Computed values

crystal & symmetry & theory & remark & net magnetic moment μ [μB per atom] \\
\hline
BaCoN & Cmcm, orthorhombic & DFT (r2SCAN) & - & 0.00 \\
NiIn$_2$Sb$_3$ & I4cm, tetragonal & r2SCAN+rVV10 & - & 0.00 \\
Ba$_4$Be$_4$Si$_{19}$ & I-43m, cubic & DFT (r2SCAN) & - & 0.00 \\
Ta7Si & P4/mmm & DFT (r2SCAN) & - & 0.00 \\
Sr$_3$Er$_2$Ru$_{12}$O$_{36}$ & P-3m1, trigonal & DFT (r2SCAN) & 4f moments left out & 0.00 \\
Nb$_2$Mn$_4$Si$_5$ & Ibam, orthorhombic & DFT (r2SCAN) & - & 0.00 \\
Bi$_2$MnSnS$_6$ & P2$_1$, monoclinic & r2SCAN+rVV10 & - & 0.00 \\
ZnNiFeGaO$_5$ & P3m1, trigonal & hybrid DFT (HSE06) & - & 0.00 \\